## Hf4CN3 (Pm-3m, no. 221)
MACE-MPA-0 (machine-learned potential) results
volume: 11.7 Å³/atom

## zirconium iridium cobalt germanide (ZrIrCo5Ge6) (Cmm2, no. 35)
PBEsol results
formation energy: -0.38 eV/atom

## calcium zirconium carbide (CaZrC4) (P-1, no. 2), +2.4% biaxial strain in the (001) plane
LDA results
density of states at the Fermi level: 0.262 states/eV per atom

## Cd3ZnS3Se (R3m, no. 160), +2.4% biaxial strain in the (10-10) plane, other dimensions held
PET-OMat-S+D3(BJ) (machine-learned potential) results
energy relative to the unstrained cell: 11.44 meV/atom
mean in-plane stress, positive in tension: 2.946 GPa

## paraelectric SnPS3
LAK results
computed band gap: 2.27 eV

## Li-Sn compound Li7Sn2 (Cmmm, no. 65), +0.5% uniaxial strain along [010]
r2SCAN results
density of states within about 0.4 eV of the Fermi level: 0.143 states/eV per atom

## TaSiC2 (P3m1, no. 156), P3m1 order with 38% unlike pairs
PBEsol results
volume: 12.1 Å³/atom

## Li-Rh-Ga compound Li2RhGa (F-43m, no. 216), on the lattice of Li2AuGa
r2SCAN+rVV10 results
density of states within about 0.2 eV of the Fermi level: 0.344 states/eV per atom
mean Fermi velocity: 7.623 10⁵ m/s

## yttrium gallium aluminum nitride (YGaAlN3) (Cm, no. 8), +3% uniaxial strain along [100]
MACE-MPA-0 (machine-learned potential) results
volume: 13.2 Å³/atom

## Er-Ta compound ErTa (P-6m2, no. 187)
PBEsol results
density: 13.69 g/cm³
mean distance to the nearest neighbour: 3.072 Å
lattice constant a: 3.072 Å
lattice constant c: 5.169 Å
mean distance from the Ta site to its 12 nearest neighbours: 3.103 Å

## Al3B5N4As4 (Cm, no. 8)
optB88-vdW results
formation energy: -0.33 eV/atom

## magnesium mercury oxide (Mg3HgO4) (Cmmm, no. 65)
PBE results
formation energy: -1.96 eV/atom

## chromium niobate (Cmcm, no. 63)
PBEsol results
electron effective mass: 0.83 m_e

## half-Heusler titanium cobalt antimonide, -3% biaxial strain in the (111) plane
revPBE results
remark: doubtful
mean in-plane stress, positive in tension: -7.788 GPa

## InGaP2 (P-4m2), on the lattice of InGaAs2
PET-OMAD-S (machine-learned potential) results
elastic constant C44: 39.59 GPa
Poisson's ratio (Hill average): 0.184
longitudinal speed of sound in a polycrystal: 4.603 km/s
transverse speed of sound in a polycrystal: 2.863 km/s
elastic Debye temperature: 319.5 K

## GaBP2 (P-4m2, no. 115)
HSE06@PBE results
computed band gap: 1.08 eV